Q: What does ωB97M-V//ωB97X-D3(BJ) give for gaseous TeOBr⁺ (cation of: bromooxotellurium)?
A: The ground-state spin multiplicity is 1.